Calculated properties

Formula; Symmetry; Theory; Result
Al₅GaFe₆; No. 65; DFT (r2SCAN); "rigidity modulus 80 GPa; modulus of elasticity 202 GPa"
Rb2Mn3S4; Ibam; hybrid DFT (HSE06); theoretical lowest direct bandgap 3.61 eV
TaFeBa₄O₈ (100); No. 65; r²SCAN+U; VBM depth below vacuum 3.02 eV
Ti2Ni-type RhHf₂ (311); -; DFT (r2SCAN); surface formation energy 2.08 J m-2